DFT-r2SCAN run on BaMg2Au (Cmcm, orthorhombic) finished: shear modulus G = 17.9 GPa, E-modulus = 45.2 GPa, lateral contraction ratio ν = 0.26, mass per unit volume = 5.58 g/cc, hydrostatic bulk modulus = 30.2 GPa, universal elastic anisotropy index = 0.82
DFT-r2SCAN run on VMo2 (C2/m, monoclinic) finished: average partial charge on vanadium by Bader partitioning = 0.68 e, average partial charge on molybdenum by Bader partitioning = -0.34 e
r2SCAN with spin–orbit coupling run on YCrC2 (P6_3/mmc, hexagonal) finished: orbital moment per Cr atom (M ∥ c) = -0.027 μ_B, orbital magnetic moment of chromium with spins along the a axis = -0.011 μ_B
DFT-r2SCAN run on MnRhAs2 (Pmc2_1, orthorhombic) finished: net spin moment = 0.00 μ_B/atom